{"compound": "amorphous In-Ga oxide (In:Ga = 1:2)", "system": "O atom (bonded to 1 In and 2 Ga at 1.85 to 2.21 Å), defect-free, quenched sample 8", "method": "r²SCAN with semicore states", "remark": "such values missed their lab check; a learned potential made the glass", "NQCC C_Q for ¹⁷O [MHz]": 4.91}
{"compound": "amorphous indium gallium zinc oxide with an atomic ratio of In:Ga:Zn = 1:2:1", "system": "O atom (neighbours Ga at 1.81 Å (which has 4 O), Zn at 2.08 Å (5 O), In at 2.14 Å (5 O); 2.91 Å from the defect) at interstitial H (charge -1; as H on metal; nearest metals Ga at 1.6 Å, Zn at 2.6 Å, Ga at 2.8 Å, Zn at 2.9 Å and In at 3.0 Å)", "method": "LAK on r²SCAN geometries", "remark": "such values missed their lab check; a learned potential made the glass; usually not the lowest form at this charge; includes a lasting rearrangement of the glass", "NQCC C_Q for ¹⁷O [MHz]": 5.73, "EFG tensor asymmetry": 0.51}
{"compound": "amorphous Ga-Zn oxide (Ga:Zn = 1:1)", "system": "O atom (bonded to 2 Ga and 1 Zn; 2.85 Å from the defect) at interstitial H (charge -1; as a hydroxyl; nearest metals Zn at 2.3 Å, Zn at 2.5 Å, Zn at 2.6 Å, Zn at 2.6 Å and Ga at 2.8 Å)", "method": "HSE06 on r²SCAN geometries", "remark": "such values missed their lab check; a learned potential made the glass; metals trap two of the electrons", "NQCC C_Q for ¹⁷O [MHz]": 6.07}
{"compound": "amorphous In-Ga-Zn oxide (In:Ga:Zn = 4:1:1)", "system": "O atom (bonded to 2 In and 1 Ga at 1.86 to 2.17 Å), defect-free, quenched sample 7", "method": "r²SCAN with semicore states", "remark": "such values missed their lab check; a learned potential made the glass", "NQCC C_Q for ¹⁷O [MHz]": 5.72}
{"compound": "amorphous oxide of In and Zn in the atomic ratio 5:1", "system": "O atom (bonded to 3 In; to 4 In without the defect; 3.73 Å from the defect) at interstitial H (charge -1; as a hydroxyl; nearest metals In at 2.7 Å, In at 2.7 Å, In at 2.9 Å, In at 3.3 Å and In at 3.3 Å)", "method": "LAK on r²SCAN geometries", "remark": "such values missed their lab check; a learned potential made the glass; metals trap two of the electrons, and in HSE06 such forms are almost never as stable as charge +1; includes a lasting rearrangement of the glass", "NQCC C_Q for ¹⁷O [MHz]": 4.29}
{"compound": "amorphous oxide of In and Zn in the atomic ratio 1:3", "system": "O atom (neighbours In at 2.16 Å (which has 5 O), In at 2.21 Å (5 O), In at 2.32 Å (5 O), Zn at 2.48 Å (5 O); 1.65 Å from the defect) at an O vacancy (charge +2; the missing O was bonded to 3 In and 1 Zn; nearest metals In at 2.0 Å, Zn at 2.3 Å, In at 2.4 Å, In at 2.7 Å and In at 3.5 Å)", "method": "HSE06 on r²SCAN geometries", "remark": "such values missed their lab check; a learned potential made the glass; includes a lasting rearrangement of the glass", "NQCC C_Q for ¹⁷O [MHz]": -2.39, "EFG tensor asymmetry": 0.23}
{"compound": "amorphous oxide of In and Zn in the atomic ratio 1:1", "system": "O atom (bonded to 1 In and 2 Zn at 1.97 to 2.11 Å), pristine, quenched model 7", "method": "LAK on r²SCAN geometries", "remark": "such values missed their lab check; a learned potential made the glass; the sign means little, as η is near 1", "NQCC C_Q for ¹⁷O [MHz]": -3.41}
{"compound": "amorphous In-Ga-Zn oxide (In:Ga:Zn = 2:3:1)", "system": "O atom (bonded to 2 In and 1 Ga; 3.17 Å from the defect) at interstitial H (charge -1; as H on metal; nearest metals Ga at 1.9 Å, Ga at 2.0 Å, In at 2.0 Å, Zn at 2.6 Å and In at 3.3 Å)", "method": "LAK on r²SCAN geometries", "remark": "such values missed their lab check; a learned potential made the glass; usually not the lowest form at this charge", "NQCC C_Q for ¹⁷O [MHz]": 4.92}
{"compound": "amorphous indium gallium zinc oxide with an atomic ratio of In:Ga:Zn = 1:1:2", "system": "O atom (bonded to 1 In, 1 Ga and 2 Zn; 2.68 Å from the defect) at an O vacancy holding two H (charge 0; as two H on metals; the missing O was bonded to 2 In and 2 Zn; nearest metals Zn at 1.8 Å, In at 2.2 Å, In at 2.4 Å, Zn at 2.6 Å and Ga at 3.3 Å)", "method": "HSE06 on r²SCAN geometries", "remark": "such values missed their lab check; a learned potential made the glass", "NQCC C_Q for ¹⁷O [MHz]": -4.66}
{"compound": "amorphous indium gallium zinc oxide with an atomic ratio of In:Ga:Zn = 3:2:1", "system": "O atom (bonded to 1 In and 2 Ga at 1.86 to 2.15 Å), pristine, quenched model 8", "method": "LAK on r²SCAN geometries", "remark": "such values missed their lab check; a learned potential made the glass", "NQCC C_Q for ¹⁷O [MHz]": 5.61}
{"compound": "amorphous oxide of In and Ga in the atomic ratio 1:5", "system": "O atom (bonded to 1 In and 2 Ga; 2.81 Å from the defect) at an O vacancy holding one H (charge -1; as H on metal; the missing O was bonded to 3 Ga; nearest metals Ga at 1.8 Å, Ga at 1.8 Å, Ga at 2.0 Å, Ga at 3.3 Å and Ga at 3.6 Å)", "method": "r2SCAN", "remark": "such values missed their lab check; a learned potential made the glass; metals trap two of the electrons, and in HSE06 such forms are almost never as stable as charge +1", "NQCC C_Q for ¹⁷O [MHz]": 5.03, "EFG tensor asymmetry": 0.47}
{"compound": "amorphous In-Ga-Zn oxide (In:Ga:Zn = 2:1:3)", "system": "O atom (bonded to 1 In, 1 Ga and 2 Zn; 3.85 Å from the defect) at an O vacancy holding two H (charge +2; as one H on metal and a hydroxyl; the missing O was bonded to 4 In; nearest metals In at 2.2 Å, In at 2.2 Å, In at 2.5 Å, Zn at 3.0 Å and In at 3.1 Å)", "method": "HSE06 on r²SCAN geometries", "remark": "such values missed their lab check; a learned potential made the glass; includes a lasting rearrangement of the glass", "NQCC C_Q for ¹⁷O [MHz]": -3.12}